Simulation summary

Crystal  Space group  System  Functional  Calculated minimum direct band gap [eV]
MgHgS2  R3m  pressurized to 3 GPa  HSE06 hybrid DFT  1.769